Task: estimate the r²SCAN result for BaSrAl4O8 [P2_1, monoclinic].
Answer: net magnetic moment μ 0.00 μ_B/atom